crystal; space group; system; theory; result
AlSbO₄(100) surface; I4₁md; O-terminated, with AlSbO₂ beneath, from the bulk band edges; r2SCAN; ionisation energy 8.19 eV
RhTe₆I₃; R3̄c; V_I, in equilibrium with the host's decomposition products; r2SCAN+rVV10 with HSE06 band edges; "E_form at the VBM (q = +1) 0.01 eV; E_form at the VBM (q = -1) 2.06 eV"
Ca2FeSbO6; P21/c; (010) surface, ending in 2 O over Ca; r2SCAN+U; "energy of filled surface states above the top of the valence band 0.63 eV; scalar surface stress ½ Tr f (positive if tensile) 0.6 N/m"
Cu2HgSiS4; Pmn21; (110) surface, ending in HgS over CuS; r2SCAN; surface energy per unit area 0.26 J m-2